compound & symmetry & system & theory & remark & zinc-67 nuclear quadrupole coupling constant (NQCC) [MHz] \\
\hline
indium gallium zinc oxide & P2/m & Li–Zn complex (LiZn–ZnGa), Ga and Zn ordered in rows, charge +1, spin 3/2, about C1 symmetry, nucleus: Zn with 5 O at 1.94 to 2.20 Å, part of the defect, 5.18 Å from the atom with the most spin & PBEsol on HSE06 geometries & the sign means little, as η is near 1 & -11.3 \\
B4 zinc oxide & - & substitutional K impurity at the Zn site, charge 0, spin 1/2, about Cs symmetry, nucleus: Zn with 4 O at 1.95 to 1.98 Å, 4.67 Å from the atom with the most spin, mean of 2 alike & DD-PBE0 on HSE06 geometries & the sign means little, as η is near 1 & -5.28 \\